First-principles data

We ran HSE06 on W5Ta (#65) (at 1.5 gigapascals) and found that its density of states within about 0.2 eV of the Fermi energy is 0.261 states/eV per atom.

We ran HSEsol on InPd2Au3 (#187) (same cell size and shape as Au3Ag2In) and found that its density of states within about 0.2 eV of the Fermi energy is 0.284 states/eV per atom.

We ran HSE06 on MnAgAu2S4 (I-42m) and found that its net magnetic moment μ is 0.25 μ_B/atom.

When MoTi5C3N3 (#156) is calculated with PET-MAD-S 1.6 (machine-learned potential), the modulus of rigidity (Hill average) is 161.3 GPa, the isotropic Young's modulus in the Voigt–Reuss–Hill (VRH) scheme is 403.8 GPa, the elastic stiffness constant C11 is 471.7 GPa, the elastic stiffness constant C12 is 159.6 GPa, the elastic stiffness constant C13 is 177.1 GPa and the elastic stiffness constant C33 is 467.1 GPa.

When PbMnSr2Te4 (#10) (same cell size and shape as Sr2CaPbTe4) is calculated with r2SCAN, the average nearest-neighbor distance ⟨dNN⟩ is 3.213 Å and the ⟨dNN⟩ (Mn site, 6-fold coordination) is 3.134 Å.

We ran PBEsol on Ba4TeO3 (#221) and found that its effective mass of electrons is 0.42 m0.

We ran PBEsol on ordered Cs1.5Rb0.5Te (#115) (+0.75% (001) biaxial strain) and found that its calculated energy band gap is 1.79 eV.

When In2MnZnF6 (Fm-3m) (-1% biaxial strain in the (110) plane) is calculated with PBEsol+DMFT, the maximum dynamically screened moment of a d shell in the paramagnetic state is 4.911 μB and the maximum equal-time d-shell moment is 4.920 μB.

When InCrCu2O4 (#12) is calculated with r2SCAN (remark: not the ground state), the enthalpy of formation is -1.49 eV atom⁻¹.

We ran r2SCAN on Al3CoSc3SiGe (#174) and found that its crystallographic density Dx is 4.176 g/cc, its average nearest-neighbor distance ⟨dNN⟩ is 2.579 Å, its a-axis lattice constant is 6.595 Å, its length of lattice vector c is 3.964 Å, its mean separation ⟨d⟩ between germanium and its 9 closest neighbors is 2.754 Å and its mean separation ⟨d⟩ between silicon and its 9 closest neighbors is 2.734 Å.

When Au2ThRb2S4 (#12) is calculated with r²SCAN+SOC, the calculated energy band gap is 1.28 eV.

We ran PBEsol on ordered ZnS0.8Se0.2 (#82) and found that its mean long-wavelength refractive index is 2.519.

We ran GW (G0W0 from PBEsol) on Zn5MgTe6 (#156) and found that its calculated energy band gap is 2.20 eV.

We ran MACE-MPA-0 (machine-learned potential) on Nb3Rh (Pm-3n) (-2% biaxial strain in the (111) plane) and found that its strain-induced change in total energy is 11.76 meV per atom and its avg. in-plane stress (+ = tension) is -5.429 GPa.

When TiSeTe (#216) (same cell size and shape as HfSeTe) is calculated with HSEsol, the calculated energy band gap is 0.00 eV.

We ran vdW-DF-C09 on InAl4P4Sb (R3m) (remark: doubtful: it includes the strain energy of another functional's geometry) and found that its enthalpy of formation is -0.37 eV atom⁻¹.

When ZnAgF3 (#221) is calculated with r2SCAN, the calculated smallest valence-to-conduction band gap at the same k-point is 2.922 eV.

When Zr3Se2 (#139) is calculated with HSE06+D3(BJ), the calculated energy band gap is 0.00 eV.

We ran r2SCAN on La3Ag2LiO6 (#12) and found that its ε(0) is 12.5.

When Cu3As2O8 (#2) is calculated with r2SCAN (remark: not the ground state; without LO-TO splitting), the top zone-centre optical mode is 866 1/cm.

We ran LDA on Rh4Zr4AsP3 (#215) and found that its enthalpy of formation is -1.10 eV atom⁻¹.

When CuMo2Ti2 (#139) is calculated with HSEsol, the calculated energy band gap is 0.00 eV.

When Lu2SbTe (P4/mmm) is calculated with HSE06, the calculated energy band gap is 0.00 eV.

We ran r2SCAN on RbKCaSnO4 (P2/m) (+3% biaxial strain in the (001) plane) and found that its avg. in-plane stress (+ = tension) is 5.573 GPa.